Simulation summary

compound, symmetry, method, remark, result, experiment
LiYF4, "I-43d, cubic", DFT-r2SCAN, -, density ρ 3.70 g cm⁻³; atomisation energy per atom 5.42 eV per atom, "LiYF4 (scheelite, I41/a): density 3.98 g/cm³"
Na8Bi7SbO24, "R3, rhombohedral", DFT-HSE06, -, ΔH_f -1.16 eV per atom, -
Li2PrNdTe4, "P2/m, monoclinic", DFT-r2SCAN, -, density ρ 5.36 g cm⁻³; signed distance to the hull of all other phases (positive above) 32 meV/atom, -
cubic Dy2O3, -, DFT-HSE06, 4f levels left out, computed E_g^dir 5.50 eV, band gap 4.9 eV
BaSc4Ir3Zn (0 0 1) surface, "P4/nmm, tetragonal", DFT-PBEsol, -, work function φ 2.26 eV, -
Sc6Ge7Br, Cmcm, r2SCAN+rVV10, -, average surface energy of the equilibrium crystal shape 0.48 J/m^2; surface area fraction of the dominant form on the equilibrium crystal shape 73 %; flatness of the crystal's equilibrium form 5.1; elongation of the Wulff shape 1.14; equilibrium morphology sphericity 0.59; E_f of a 5 nm nanoparticle -0.781 eV per atom, -
Mn6Ge2B, "Fm-3m, cubic", DFT-r2SCAN, -, density ρ 6.61 g cm⁻³; atomisation energy per atom 3.80 eV per atom; DOS at the Fermi level 0.563 per eV per atom, -
Hf4MoGe3 (1 1 2) surface, "I4/mcm, tetragonal", DFT-r2SCAN, -, surface energy per unit area 2.05 J/m^2, -